At the r2SCAN meta-GGA level, ScZrPt2Sn2 (R3m) shows a ρλ figure of merit along the worst transport axis of 35.5 ×10⁻¹⁶ Ω m².
According to r2SCAN meta-GGA, Sr₂CuZn₄Si₃ (P-4m2) has a ρλ figure of merit along the worst transport axis of 41.1 ×10⁻¹⁶ Ω m².